Calculated properties

Q: What does HSE06 on r²SCAN geometries give for an O atom (bonded to 2 In and 1 Ga; 3.38 Å from the defect) at interstitial H (charge -1; as H on metal; nearest metals In at 1.8 Å, In at 2.2 Å, Ga at 3.0 Å, Zn at 3.6 Å and In at 3.7 Å) in amorphous In-Ga-Zn oxide (In:Ga:Zn = 3:2:1) (remark: such values missed their lab check; a learned potential made the glass; usually not the lowest form at this charge; includes a lasting rearrangement of the glass)?
A: The nuclear quadrupole coupling constant C_Q of ¹⁷O is 5.46 MHz.

Task: estimate the LAK on r²SCAN geometries result for an O atom (bonded to 4 Zn; 2.58 Å from the defect) at an O vacancy holding one H (charge -1; as H on metal; the missing O was bonded to 1 In and 3 Zn; nearest metals Zn at 1.7 Å, In at 1.8 Å, Zn at 2.2 Å, Zn at 2.5 Å and Zn at 3.5 Å) in amorphous In-Ga-Zn oxide (In:Ga:Zn = 1:1:2) (remark: such values missed their lab check; a learned potential made the glass; it may ionize in a larger cell; metals trap two of the electrons, and in HSE06 such forms are almost never as stable as charge +1).
Answer: nuclear quadrupole coupling constant C_Q of ¹⁷O 2.07 MHz

Q: What does r²SCAN give for an O atom (bonded to 1 In and 2 Ga at 1.82 to 2.22 Å) in amorphous 1:4:1 indium-gallium-zinc oxide (quenched, defect-free, sample ID 7) (remark: such values missed their lab check; a learned potential made the glass; the sign means little, as η is near 1)?
A: The nuclear quadrupole coupling constant C_Q of ¹⁷O is 4.51 MHz and the asymmetry parameter η of the electric field gradient tensor is 0.96.

Task: estimate the r²SCAN result for an O atom (bonded to 4 Zn; 3.89 Å from the defect) at interstitial H (charge -1; as H on metal; nearest metals Zn at 1.8 Å, Ga at 1.8 Å, Zn at 2.2 Å, Zn at 2.5 Å and Zn at 2.7 Å) in amorphous 1:1:4 indium-gallium-zinc oxide (remark: such values missed their lab check; a learned potential made the glass; usually not the lowest form at this charge).
Answer: nuclear quadrupole coupling constant C_Q of ¹⁷O 2.54 MHz and asymmetry parameter η of the electric field gradient tensor 0.71

Task: estimate the HSE06 on r²SCAN geometries result for an O atom (bonded to 2 In and 2 Zn at 1.93 to 2.55 Å) in amorphous In-Zn oxide (In:Zn = 1:3) (defect-free, quenched sample 7) (remark: such values missed their lab check; a learned potential made the glass).
Answer: nuclear quadrupole coupling constant C_Q of ¹⁷O -2.64 MHz

Q: What does r²SCAN give for an O atom (bonded to 3 In and 1 Ga at 1.97 to 2.41 Å) in amorphous In-Ga-O with In:Ga = 2:1 (quenched, defect-free, sample ID 8) (remark: such values missed their lab check; a learned potential made the glass)?
A: The nuclear quadrupole coupling constant C_Q of ¹⁷O is -2.97 MHz and the asymmetry parameter η of the electric field gradient tensor is 0.73.

Task: estimate the r²SCAN result for an O atom (bonded to 3 Ga; 2.70 Å from the defect) at an O vacancy holding one H (charge +1; as H on metal; the missing O was bonded to 3 Ga; nearest metals Ga at 1.9 Å, Ga at 2.2 Å, Ga at 2.5 Å, Ga at 3.4 Å and Ga at 3.4 Å) in amorphous In-Ga-O with In:Ga = 1:5 (remark: such values missed their lab check; a learned potential made the glass; includes a lasting rearrangement of the glass).
Answer: nuclear quadrupole coupling constant C_Q of ¹⁷O 5.49 MHz and asymmetry parameter η of the electric field gradient tensor 0.34

Q: What does HSE06 on r²SCAN geometries give for an O atom (bonded to 3 In; 2.74 Å from the defect) at an O vacancy with one H 2.5 Å away (charge -1; as H on metal; the missing O was bonded to 4 In; the metals nearest to the vacant site are In at 1.6 Å, In at 1.9 Å, In at 2.4 Å, In at 2.6 Å and Zn at 3.6 Å) in amorphous In-Zn-O with In:Zn = 2:1 (remark: such values missed their lab check; a learned potential made the glass; it may ionize in a larger cell; metals trap two of the electrons, and in HSE06 such forms are almost never as stable as charge +1; the sign means little, as η is near 1)?
A: The nuclear quadrupole coupling constant C_Q of ¹⁷O is -4.16 MHz.

Q: What does HSE06 on r²SCAN geometries give for an O atom (bonded to 3 In and 1 Zn; 3.03 Å from the defect) at an O vacancy (charge +2; the missing O was bonded to 2 In and 2 Zn; nearest metals Zn at 2.1 Å, In at 2.3 Å, Zn at 2.5 Å, In at 3.0 Å and In at 3.6 Å) in amorphous In-Zn oxide (In:Zn = 1:1) (remark: such values missed their lab check; a learned potential made the glass; includes a lasting rearrangement of the glass)?
A: The nuclear quadrupole coupling constant C_Q of ¹⁷O is 2.16 MHz.

Q: What does HSE06 on r²SCAN geometries give for an O atom (bonded to 1 In, 1 Ga and 1 Zn; to 1 In, 1 Ga and 2 Zn without the defect; 2.85 Å from the defect) at an O vacancy with one H 3.7 Å away (charge -1; as H on metal; the missing O was bonded to 1 In, 1 Ga and 2 Zn; the metals nearest to the vacant site are Ga at 1.2 Å, Ga at 1.7 Å, Ga at 2.8 Å, Zn at 3.0 Å and In at 3.3 Å) in amorphous InGaZnO4 (cooled at 3 K/ps) (remark: such values missed their lab check; a learned potential made the glass; it may ionize in a larger cell; metals trap two of the electrons, and in HSE06 such forms are almost never as stable as charge +1)?
A: The nuclear quadrupole coupling constant C_Q of ¹⁷O is 4.03 MHz.

Task: estimate the LAK on r²SCAN geometries result for an O atom (neighbours Ga at 1.82 Å (which has 4 O), Zn at 1.89 Å (3 O), Ga at 1.91 Å (4 O); 2.81 Å from the defect) at an O vacancy (charge 0; the missing O was bonded to 2 Ga and 1 Zn; nearest metals Zn at 1.4 Å, Ga at 1.7 Å, Ga at 3.0 Å, Ga at 3.1 Å and Ga at 3.4 Å) in amorphous Ga-Zn-O with Ga:Zn = 1:1 (remark: such values missed their lab check; a learned potential made the glass).
Answer: nuclear quadrupole coupling constant C_Q of ¹⁷O 4.80 MHz and asymmetry parameter η of the electric field gradient tensor 0.03

Q: What does LAK on r²SCAN geometries give for an O atom (bonded to 3 Ga; 2.48 Å from the defect) at an O vacancy holding one H (charge +1; as H on metal; the missing O was bonded to 1 In, 1 Ga and 1 Zn; nearest metals Ga at 1.8 Å, Zn at 2.3 Å, In at 2.6 Å, Ga at 3.2 Å and Zn at 3.3 Å) in amorphous In-Ga-Zn oxide (In:Ga:Zn = 1:2:1) (remark: such values missed their lab check; a learned potential made the glass)?
A: The nuclear quadrupole coupling constant C_Q of ¹⁷O is 5.24 MHz.